| crystal | system | theory | remark | greatest force pulling the SiO back [eV/Å] | rise of the SiO at the greatest force [Å] | angle of its flight from the normal (as the SiO comes clear) [degrees] | kinetic energy of its lateral motion (as the SiO comes clear) [eV] | kinetic energy of its rotation and vibration (as the SiO comes clear) [eV] | kinetic energy of the slab (as the SiO comes clear) [eV] |
|---|---|---|---|---|---|---|---|---|---|
| Si0.5Ge0.5(100)-(2×1), with one H on each dimer atom, then modified (added O: 19.6 per nm²) | recoil ejection of SiO from the surface, kick along the outward normal to the group SiO as a whole with ligands that it shared with its neighbours, which has 2 Si-O, 1 Si-Ge and 1 O-Si bonds to the surface and whose Si lies 4.75 Å below the highest atom, 1.22 nm² cell at 0 K, one trajectory after a recoil of 16.37 eV | r²SCAN molecular dynamics | may be off, as the trajectory didn't conserve energy well | 9.57 | 0.79 | 45 | 0.43 | 0.48 | 4.54 |